Calculated properties

the reaction BH3* → BH2* + H* on Mo(110) precovered with 5.3 Cl per nm², 1.12 nm² cell
functional: rev-vdW-DF2
remark: this method missed its lab check on clean surfaces' barriers
energy barrier for the surface reaction from the adsorbed initial state: 0.27 eV
ΔΔE_TS (covered − clean, each vs. gas phase): 0.47 eV

hydroxylated bixbyite In2O3(111) slab carrying 3.4 bridge-bonded OH per nm², band of the symmetric Si-C stretch of CH3 bonded to Si (one mode per cell) at the reacting site after the step O-H* + SiMe3(NMe2) → O-SiMe3* + HNMe2, 1.8 nm² cell
functional: r2SCAN+rVV10
remark: such values missed their lab check in r2SCAN+rVV10; noisy force constants; the product may have lower forms
ω_harm: 612 cm^-1
vibrational wavenumber in the harmonic approximation with hydrogen exchanged for deuterium: 544 cm^-1

180° polarization domain wall on the (010) plane of orthorhombic Hf0.929La0.036Ta0.036O2 (space group No. 29, Pca2_1), with the tetragonal pattern reversed and the polar layers in register, which is locally Pbca, one random arrangement of 168 sites
functional: PBEsol on r2SCAN+rVV10 geometries
remark: not checked against measurements; its three steps pass no Ta
mean barrier for the wall to move one step, held flat (with oxygen crossing the cation plane): 280 mJ/m²

CaSnZn [P63mc], r2SCAN structure
functional: LAK
G/A (ballistic) across (0001): 0.0562 ×10¹⁵ S/m²
G/A (ballistic) across (10-10): 0.0855 ×10¹⁵ S/m²
G/A (ballistic) across (11-20): 0.0866 ×10¹⁵ S/m²
G/A (ballistic) across (10-11): 0.0801 ×10¹⁵ S/m²

the gas-phase dissociative electron attachment e⁻ + BH(CO) → B(CO)⁻ + H
functional: B2GP-PLYP-D3(BJ)//ωB97X-D3(BJ)
remark: not checked against measurements
thermochemical threshold at 0 K: 2.69 eV

AlH(CH3)I adsorbate on Al3Ta(110), Al-terminated
functional: rev-vdW-DF2
shortest adsorbate-surface Al-Al bond length: 2.68 Å
shortest interfacial Al–Ta bond, adsorbate Al to surface Ta: 2.79 Å
shortest interfacial H–Al bond, adsorbate H to surface Al: 1.74 Å
shortest interfacial I–Al bond, adsorbate I to surface Al: 2.79 Å
intra-adsorbate Al–C bond length: 1.98 Å
intra-adsorbate C–H bond length: 1.10 Å

h-BN, Sb_B
functional: r2SCAN+rVV10
nearest-neighbour Sb–N distance, charge state -2: 2.06 Å
Sb off-site displacement, q = -2: 1.14 Å

CH3NC(CH2)NCH2 adsorbed on Si-terminated NiSi2(111)
functional: optB88-vdW//rev-vdW-DF2
remark: the same calculation in rev-vdW-DF2 missed its lab check
energy of formation from CH4(g), NH3(g) and H2(g): 4.00 eV

O vacancy near the interface of HfO2/SiO2 on the Si(001) substrate, 0.1 Å into the amorphous HfO2 from interface 2, the first interface of SiO2 with HfO2, at a site bonded to 2 Hf + 1 Si
functional: HSE06
remark: one site in one model; one charge is only metastable; the glass itself may hold the carrier; the defect moves or rebonds away from this site; includes a wider rearrangement of the stack; not converged with the cell's size; a lower structure may be missing; this method missed its lab check; includes rebonding
mass-weighted displacement ΔQ between charge states +2 and +1: 11.6 amu^½ Å

the reactant complex of the gas-phase abstraction Pt(MeCp)(CH3)3 + OH → Pt(cyclo[C(CH2)CHCHCHCH])(CH3)3 + H2O, doublet
functional: PBE0-D3(BJ)//ωB97X-D3(BJ)
remark: not checked against measurements
ΔH_298 with respect to the isolated reactants: -18.6 kJ mol⁻¹

the aqueous cleavage of the Sn-O bond of Sn(OH)3-OGa(OH)2(H2O) (a cluster model of an oxide of In, Ga, Zn or Sn, such as IGZO or ITO) by HF2⁻, 3 further explicit waters, etchant at 1 mol/L, an alternative to the lowest path found, a path on which the metal first binds the new group
functional: r2SCAN-D4/SMD//B3LYP-D4
remark: this method missed its lab check; the metal has fewer neighbors than in many solids, so may react far more easily than its film; the metal may hold too few waters; ωB97M-V's barriers on metals are below measured ones; forms with a further bridge, which can be much lower, were left out
Gibbs free energy of activation ΔG‡ at 25 °C for the greatest climb from the reactants or any previously reached minimum: 56.9 kJ mol⁻¹

fluorinated monoclinic HfO2(-111) at a coverage of 18.3 F nm⁻², one impact of a neutral 25 eV F atom, incident along the normal, on a line that passes 1.14 Å from F 1.0 Å above the top and 1.30 Å from Hf 0.5 Å below the top, slab at 0 K, at the moment of the greatest force on the projectile
functional: r2SCAN
remark: not checked against measurements; one trajectory, not a mean
potential energy change ΔE_pot from the resting slab and far-off projectile: 11.55 eV

wurtzite GaN with Zn on 25% of the cation sites and Zr on 25% of the cation sites, stress-free, one quasi-random Ga24Zn12Zr12N48 cell
functional: r2SCAN
remark: not checked against measurements
piezoelectrically stiffened longitudinal sound velocity along the c axis: 6.44 km/s

TiO2 (anatase, 8 f.u.) with Ti partially replaced by 1 Zn and 2 Ta, lowest arrangement found, stress-free, space group Cm, the ideal anatase cell's axes a ≤ b
functional: PBEsol on r2SCAN+rVV10 geometries
remark: this method missed its lab check
ion-clamped dielectric constant in the a direction: 6.19
ε∞ along b: 6.14
optical permittivity ε∞ along c: 5.57

reaction Ir(MeCp)(cod)* → Ir(cyclo[C(CH2)CHCHCHCH])(cod)* + H* on Ir(111) precovered with 0.6 (MeCp) per nm², 1.61 nm² cell, cod: 1,5-cyclooctadiene
functional: optB88-vdW//rev-vdW-DF2
remark: the same calculation in rev-vdW-DF2 missed its lab check on clean surfaces' barriers; it binds differently on the clean surface
ΔΔE_TS (covered − clean, each vs. gas phase): 0.22 eV

near-interface oxygen vacancy in a-Al2O3/a-InGaZn4O7, 0.2 Å into the amorphous InGaZn4O7 from interface 2
functional: r2SCAN
remark: one site in one model; one charge is only metastable; the glass itself may hold the carrier; a lower structure may be missing; the same calculation in HSE06 missed its lab check
(+2/+1) charge transition level above the a-InGaZn4O7 VBM: 1.71 eV
(+2/0) charge transition level above the a-InGaZn4O7 VBM: 1.54 eV

freestanding Hf0.5Zr0.5O2 membrane with (100) faces and 5 cation layers, derived from the monoclinic P21/c polymorph, Hf and Zr in alternate planes, bare
functional: r2SCAN+rVV10
remark: not checked against measurements
average Bader charge on the cations of cation plane 1, counting from the surface of higher vacuum energy: 2.57 e
average Bader charge on the cations of cation plane 2, counting from the surface of higher vacuum energy: 2.65 e
average Bader charge on the cations of cation plane 3, counting from the surface of higher vacuum energy: 2.66 e
average Bader charge on the cations of cation plane 4, counting from the surface of higher vacuum energy: 2.63 e
average Bader charge on the cations of cation plane 5, counting from the surface of higher vacuum energy: 2.58 e

Ca + Xe system (two neutral atoms in free space), lowest electronic state found, relative to the separate atoms
functional: scalar-relativistic Hartree-Fock
remark: not checked against measurements
V(r = 1.2 Å): 101.9 eV
V(r = 1.3 Å): 74.46 eV
V(r = 1.4 Å): 55.14 eV
V(r = 1.5 Å): 41.30 eV
V(r = 1.6 Å): 30.63 eV
V(r = 1.8 Å): 17.08 eV

gas-phase AlH(OSiH3) fragmentation yielding AlH and SiH3O
functional: r2SCAN-D4//ωB97X-D3(BJ)
remark: not checked against measurements
dissociation energy at 0 K: 4.45 eV

2×1-reconstructed Si(001), otherwise H-terminated, reaction GeH2* → Ge* + H2(g) (elimination from an adsorbed fragment; the group's H leaves with one of its own H atoms) bridging the two atoms of one dimer (Si and Si), 2.36 nm² cell
functional: RPBE//r2SCAN+rVV10
remark: not checked against measurements
E_rxn to fully separated products: 0.59 eV

dissociative electron attachment to gas-phase SnCl(OH) yielding Sn(OH)⁻ + Cl
functional: CCSD(T)//ωB97X-D3(BJ)
remark: not checked against measurements
thermochemical threshold at 0 K: 3.26 eV

the gas-phase ion-pair formation e⁻ + MoO2S → MoO2⁺ + S⁻ + e⁻
functional: B2GP-PLYP-D3(BJ)//ωB97X-D3(BJ)
remark: not checked against measurements; spin-contaminated
thermochemical threshold at 0 K: 11.08 eV

α-cristobalite SiO2(101) with 2.4 OSiMe3 and 2.4 OH per nm², recoil ejection of CH3 from the surface, kick along the outward normal to the group CH3 as a whole, which has 1 C-Si bond to the surface and whose C lies 1.00 Å below the highest atom, 1.63 nm² cell at 0 K, one trajectory after a recoil of 5.055 eV
functional: r2SCAN molecular dynamics
CH3 kinetic energy perpendicular to the surface at 6.68 fs: 4.13 eV
CH3 kinetic energy perpendicular to the surface at 14.52 fs: 2.61 eV
CH3 kinetic energy perpendicular to the surface at 24.44 fs: 1.36 eV
CH3 kinetic energy perpendicular to the surface at 39.26 fs: 0.65 eV
CH3 kinetic energy perpendicular to the surface at 58.76 fs: 0.38 eV
CH3 kinetic energy perpendicular to the surface at 82.76 fs: 0.30 eV

K + Fe system (two neutral atoms in free space), lowest electronic state found, relative to the separate atoms
functional: scalar-relativistic LDA
remark: not checked against measurements
V(r = 1.8 Å): 0.659 eV
V(r = 2 Å): -0.306 eV
V(r = 2.2 Å): -0.806 eV
V(r = 2.4 Å): -1.117 eV